Task: estimate the hybrid DFT (HSE06) result for a substitutional Tc atom in diamond-cubic Ge (net spin 1 μB at charge 0 and 0 μB at charge -1) (remark: such energies were too low in their lab check).
Answer: photon energy of vertical emission on electron capture at charge 0, if radiative 0.63 eV, Franck-Condon photoionization energy for electron release from charge -1 0.75 eV and E_abs for hole photoemission to the valence band from q = 0 (vertical) 0.16 eV

Q: What does hybrid DFT (HSE06) give for Ag on C's site in C (space group Fd-3m) (net spin 3 μB at charge 0 and 2 μB at charge -1) (remark: the spin is unsure; such energies were too low in their lab check)?
A: The photon energy of vertical emission on electron capture at charge 0, if radiative is 1.83 eV, the Franck-Condon photoionization energy for electron release from charge -1 is 2.10 eV, the vertical PL energy, valence band hole captured by the defect at q = -1 is 3.19 eV and the E_abs for hole photoemission to the valence band from q = 0 (vertical) is 3.46 eV.

Q: What does hybrid DFT (HSE06) give for Ga-site Sr in monoclinic Ga2O3 (on the Ga site with 6 O neighbours at a mean 2.00 Å, net spin 1 μB at charge +2 and 2 μB at charge +1) (remark: the same atoms are lower as another defect; the spin is unsure; may be a broken-symmetry spin state; such energies were too low in their lab check)?
A: The photon energy of vertical emission on electron capture at charge +2, if radiative is 2.44 eV.

Q: What does DD-r2SCAN give for the B–Mg complex (B_Si–Mg_Si) in 4H-SiC (space group P63mc, hexagonal) (on the quasi-cubic site of Si and the quasi-cubic site of Si, net spin 2 μB at charge -1 and 1 μB at charge -2) (remark: the spin is unsure; such values missed their lab check)?
A: The photon energy of vertical emission on electron capture at charge -1, if radiative is 1.90 eV, the Franck-Condon photoionization energy for electron release from charge -2 is 2.63 eV, the vertical PL energy, valence band hole captured by the defect at q = -2 is 0.87 eV and the E_abs for hole photoemission to the valence band from q = -1 (vertical) is 1.60 eV.

Q: What does DD-r2SCAN give for B on Be's site in wurtzite BeO (space group P63mc) (net spin 1 μB at charge 0 and 0 μB at charge -1) (remark: one charge is never the lowest (negative U); such values missed their lab check)?
A: The photon energy of vertical emission on electron capture at charge 0, if radiative is 0.97 eV, the Franck-Condon photoionization energy for electron release from charge -1 is 6.29 eV, the vertical PL energy, valence band hole captured by the defect at q = -1 is 5.42 eV and the E_abs for hole photoemission to the valence band from q = 0 (vertical) is 10.74 eV.

Q: What does HISS give for Ti-site vanadium in rutile TiO2 (space group P42/mnm, tetragonal) (net spin 0 μB at charge +1 and 1 μB at charge 0) (remark: depends on the cell's size; such values missed their lab check)?
A: The photon energy of vertical emission on electron capture at charge +1, if radiative is 0.99 eV and the Franck-Condon photoionization energy for electron release from charge 0 is 3.76 eV.

Q: What does DD-r2SCAN give for the Sn–Ta complex (Sn_Hf–Ta_Hf) in monoclinic HfO2 (space group P21/c, monoclinic) (net spin 1 μB at charge 0 and 0 μB at charge -1) (remark: one charge is never the lowest (negative U); the host also self-traps holes; such values missed their lab check)?
A: The vertical PL energy, valence band hole captured by the defect at q = -1 is 3.41 eV and the E_abs for hole photoemission to the valence band from q = 0 (vertical) is 5.68 eV.

Q: What does hybrid DFT (HSE06) give for Te on O's site in bixbyite In2O3 (space group Ia-3) (net spin 1 μB at charge +5 and 0 μB at charge +4) (remark: one charge is never the lowest (negative U); it has rearranged away from the named sites; an unsure charge correction; such energies were too low in their lab check)?
A: The photon energy of vertical emission on electron capture at charge +5, if radiative is 1.10 eV.

Task: estimate the hybrid DFT (HSE06) result for Zr-site Pd in baddeleyite (ZrO2) (net spin 2 μB at charge +2 and 1 μB at charge +1, in a metastable form at charge +1) (remark: the same atoms are lower as another defect; such energies were too low in their lab check).
Answer: photon energy of vertical emission on electron capture at charge +2, if radiative 3.95 eV

Task: estimate the HISS result for Al on the N site in 2H-AlN (net spin 0 μB at charge +4 and 1 μB at charge +3) (remark: the same atoms are lower as another defect; one charge is never the lowest (negative U); an unsure charge correction; such values missed their lab check).
Answer: photon energy of vertical emission on electron capture at charge +4, if radiative 2.28 eV, Franck-Condon photoionization energy for electron release from charge +3 5.13 eV, vertical PL energy, valence band hole captured by the defect at q = +3 1.49 eV and E_abs for hole photoemission to the valence band from q = +4 (vertical) 4.34 eV

Task: estimate the DFT (r2SCAN) result for La-site Ni in A-La2O3 (net spin 2 μB at charge -1 and 1 μB at charge -2, in a metastable form at charge -1) (remark: it has rearranged away from the named sites; such energies were too low in their lab check).
Answer: photon energy of vertical emission on electron capture at charge -1, if radiative 0.65 eV and Franck-Condon photoionization energy for electron release from charge -2 2.77 eV

Q: What does HISS give for Mg on Al's site next to interstitial H in α-Al2O3 (space group R-3c) (net spin 1 μB at charge -1 and 0 μB at charge -2, in a metastable form at charge -1) (remark: one charge is never the lowest (negative U); the pair isn't bound at some charges; such values missed their lab check)?
A: The photon energy of vertical emission on electron capture at charge -1, if radiative is 0.85 eV, the Franck-Condon photoionization energy for electron release from charge -2 is 6.31 eV, the vertical PL energy, valence band hole captured by the defect at q = -2 is 3.13 eV and the E_abs for hole photoemission to the valence band from q = -1 (vertical) is 8.60 eV.

Q: What does HISS give for Mg-site Au in B1 MgO (net spin 0 μB at charge +3 and 1 μB at charge +2) (remark: such values missed their lab check)?
A: The photon energy of vertical emission on electron capture at charge +3, if radiative is 4.81 eV and the E_abs for hole photoemission to the valence band from q = +3 (vertical) is 3.00 eV.

Task: estimate the hybrid DFT (HSE06) result for the B–C complex (B_Si–C_N) in beta-Si3N4 (on the N site with 3 Si neighbours at a mean 1.73 Å, net spin 0 μB at charge 0 and 1 μB at charge -1) (remark: such energies were too low in their lab check).
Answer: photon energy of vertical emission on electron capture at charge 0, if radiative 0.63 eV, Franck-Condon photoionization energy for electron release from charge -1 4.98 eV, vertical PL energy, valence band hole captured by the defect at q = -1 0.79 eV and E_abs for hole photoemission to the valence band from q = 0 (vertical) 5.14 eV

Task: estimate the hybrid DFT (HSE06) result for F on N's site next to Mn on Ga's site in wurtzite GaN (space group P63mc) (net spin 4 μB at charge +2 and 5 μB at charge +1) (remark: such energies were too low in their lab check).
Answer: photon energy of vertical emission on electron capture at charge +2, if radiative 1.70 eV, Franck-Condon photoionization energy for electron release from charge +1 3.19 eV and E_abs for hole photoemission to the valence band from q = +2 (vertical) 1.51 eV

Task: estimate the HISS result for Hf-site Rh in ordered Hf0.5Zr0.5O2 (space group Pc, monoclinic) (net spin 2 μB at charge +1 and 1 μB at charge 0) (remark: the host also self-traps holes; such values missed their lab check).
Answer: vertical PL energy, valence band hole captured by the defect at q = 0 0.30 eV and E_abs for hole photoemission to the valence band from q = +1 (vertical) 2.44 eV

Q: What does DD-r2SCAN give for an oxygen divacancy (v_O–v_O) in quartz (SiO2) (space group P3221, trigonal) (net spin 0 μB at charge 0 and 1 μB at charge -1, in a metastable form at charge 0) (remark: such values missed their lab check)?
A: The photon energy of vertical emission on electron capture at charge 0, if radiative is 0.46 eV, the Franck-Condon photoionization energy for electron release from charge -1 is 3.31 eV, the vertical PL energy, valence band hole captured by the defect at q = -1 is 7.27 eV and the E_abs for hole photoemission to the valence band from q = 0 (vertical) is 10.12 eV.

Task: estimate the DD-r2SCAN result for S on Si's site next to Se on Si's site in diamond cubic Si (space group Fd-3m) (net spin 0 μB at charge +2 and 1 μB at charge +1) (remark: such values missed their lab check).
Answer: photon energy of vertical emission on electron capture at charge +2, if radiative 0.42 eV, Franck-Condon photoionization energy for electron release from charge +1 0.46 eV, vertical PL energy, valence band hole captured by the defect at q = +1 0.68 eV and E_abs for hole photoemission to the valence band from q = +2 (vertical) 0.73 eV

Task: estimate the HISS result for Ga-site Ti in zinc-blende GaP (net spin 0 μB at charge +1 and 1 μB at charge 0) (remark: such values missed their lab check).
Answer: photon energy of vertical emission on electron capture at charge +1, if radiative 1.94 eV, Franck-Condon photoionization energy for electron release from charge 0 2.33 eV, vertical PL energy, valence band hole captured by the defect at q = 0 0.22 eV and E_abs for hole photoemission to the valence band from q = +1 (vertical) 0.60 eV

Q: What does DD-r2SCAN give for Zn-site Cu in zinc-blende ZnSe (net spin 1 μB at charge 0 and 0 μB at charge -1) (remark: such values missed their lab check)?
A: The photon energy of vertical emission on electron capture at charge 0, if radiative is 1.74 eV, the Franck-Condon photoionization energy for electron release from charge -1 is 2.14 eV, the vertical PL energy, valence band hole captured by the defect at q = -1 is 0.67 eV and the E_abs for hole photoemission to the valence band from q = 0 (vertical) is 1.07 eV.

Task: estimate the DFT (r2SCAN) result for a missing N atom in zinc-blende BN (net spin 1 μB at charge +2 and 0 μB at charge +1) (remark: such energies were too low in their lab check).
Answer: photon energy of vertical emission on electron capture at charge +2, if radiative 3.93 eV and E_abs for hole photoemission to the valence band from q = +2 (vertical) 1.07 eV

Q: What does DD-r2SCAN give for a vacancy of Al in zinc-blende AlAs (space group F-43m) (net spin 1 μB at charge -2 and 0 μB at charge -3) (remark: such values missed their lab check)?
A: The photon energy of vertical emission on electron capture at charge -2, if radiative is 0.48 eV, the Franck-Condon photoionization energy for electron release from charge -3 is 1.14 eV, the vertical PL energy, valence band hole captured by the defect at q = -3 is 1.20 eV and the E_abs for hole photoemission to the valence band from q = -2 (vertical) is 1.86 eV.

Q: What does HISS give for Hf-site Fe in HfSiO4 (space group I41/amd, tetragonal) (net spin 5 μB at charge -1 and 4 μB at charge -2) (remark: such values missed their lab check)?
A: The photon energy of vertical emission on electron capture at charge -1, if radiative is 2.91 eV, the Franck-Condon photoionization energy for electron release from charge -2 is 4.91 eV, the vertical PL energy, valence band hole captured by the defect at q = -2 is 3.30 eV and the E_abs for hole photoemission to the valence band from q = -1 (vertical) is 5.30 eV.

Task: estimate the HISS result for a vacancy of O in ceria (CeO2) (space group Fm-3m) (net spin 1 μB at charge +1 and 2 μB at charge 0) (remark: such values missed their lab check).
Answer: photon energy of vertical emission on electron capture at charge +1, if radiative 0.24 eV, Franck-Condon photoionization energy for electron release from charge 0 2.20 eV, vertical PL energy, valence band hole captured by the defect at q = 0 2.07 eV and E_abs for hole photoemission to the valence band from q = +1 (vertical) 4.03 eV